Q: What does r²SCAN+rVV10 give for an orthorhombic (Pca2_1) Hf$_{0.5}$Zr$_{0.5}$O$_{2}$(111) ferroelectric capacitor with Ru(0001) electrodes at zero bias (6 cation planes thick, ordered alloy, hcp Ru strained to fit the film, abrupt single-domain model, polarization counted from cubic fluorite, with Mo in place of the metal of the electrode's first plane at its top interface) (remark: not checked against measurements)?
A: The difference between the polarities in the two interfaces' mean electron barrier (polarized up minus down) is -0.08 eV, the energy difference between the polarities (polarized up minus down) is 0.10 J/m² and the voltage on the top electrode that makes both polarities equally stable (to first order) is -0.14 V.

Q: What does LDA on r²SCAN+rVV10 geometries give for a shorted capacitor of polar (Pca21) Hf0.5Zr0.5O2 (001) between Ti-ended TiN(111) electrodes (8 cation planes thick, ordered alloy, rock-salt TiN strained to fit the film, abrupt single-domain model, polarization counted from cubic fluorite, with 1/6 O removed for each outermost cation at its top interface) (remark: not checked against measurements; a band edge is near the Fermi level in r2SCAN+rVV10, so carriers may spill into the film; electrons in the film probably pin an interface's barrier)?
A: The difference between the polarities in the two interfaces' mean electron barrier (polarized up minus down) is -0.04 eV.

Task: estimate the PBEsol on r²SCAN+rVV10 geometries result for a wurtzite AlN(0001) capacitor with Ru(0001) electrodes under short-circuit boundary conditions (8 cation planes thick, hcp Ru strained to fit the film, abrupt single-domain model, with 1 N added for each outermost cation at its top interface) (remark: not checked against measurements).
Answer: difference between the polarities in the two interfaces' mean electron barrier (polarized up minus down) -0.08 eV and energy difference between the polarities (polarized up minus down) -2.98 J/m²

Task: estimate the r²SCAN+rVV10 result for a short-circuited Rh(111)/Hf$_{0.5}$Zr$_{0.5}$O$_{2}$(111)/Rh(111) capacitor with the film in the ferroelectric Pca2_1 phase (6 cation planes thick, ordered alloy, fcc Rh strained to fit the film, abrupt single-domain model, polarization counted from cubic fluorite, with 1/2 O removed for each outermost cation at its top interface) (remark: not checked against measurements).
Answer: difference between the polarities in the two interfaces' mean electron barrier (polarized up minus down) -0.04 eV, energy difference between the polarities (polarized up minus down) -0.05 J/m² and voltage on the top electrode that makes both polarities equally stable (to first order) 0.08 V

Q: What does LDA on r²SCAN+rVV10 geometries give for a RuAl/Hf$_{0.5}$Zr$_{0.5}$O$_{2}$/RuAl capacitor (polar Pca2_1 (001) film, (110) electrodes, short-circuited) (8 cation planes thick, ordered alloy, CsCl-type RuAl strained to fit the film, abrupt single-domain model, polarization counted from cubic fluorite, with 1 O removed for each outermost cation at its top interface) (remark: not checked against measurements; a band edge may be pinned at the Fermi level)?
A: The difference between the polarities in the two interfaces' mean electron barrier (polarized up minus down) is -0.62 eV.

Q: What does LDA on r²SCAN+rVV10 geometries give for an orthorhombic (Pca2_1) ZrO$_{2}$(001) ferroelectric capacitor with W(110) electrodes at zero bias (8 cation planes thick, bcc W strained to fit the film, abrupt single-domain model, polarization counted from cubic fluorite, with 1/2 O removed for each outermost cation at its top interface) (remark: not checked against measurements)?
A: The difference between the polarities in the two interfaces' mean electron barrier (polarized up minus down) is -0.18 eV and the energy difference between the polarities (polarized up minus down) is 0.18 J/m².

Task: estimate the PBEsol on r²SCAN+rVV10 geometries result for an orthorhombic (Pca2_1) ZrO$_{2}$(111) ferroelectric capacitor with Ru(0001) electrodes at zero bias (6 cation planes thick, hcp Ru strained to fit the film, abrupt single-domain model, polarization counted from cubic fluorite, with 1/2 O removed and 1/2 N added for each outermost cation at its top interface) (remark: not checked against measurements).
Answer: difference between the polarities in the two interfaces' mean electron barrier (polarized up minus down) -0.16 eV and energy difference between the polarities (polarized up minus down) -0.24 J/m²

Task: estimate the LDA on r²SCAN+rVV10 geometries result for a wurtzite Al$_{0.67}$Sc$_{0.33}$N(0001) thin-film capacitor with its top and bottom Mo(110) electrodes shorted together (8 cation planes thick, ordered alloy with zigzag chains of the rarer cation, bcc Mo strained to fit the film, abrupt single-domain model, with Al in place of all the outermost cations at its top interface) (remark: not checked against measurements).
Answer: difference between the polarities in the two interfaces' mean electron barrier (polarized up minus down) -0.07 eV and energy difference between the polarities (polarized up minus down) 0.03 J/m²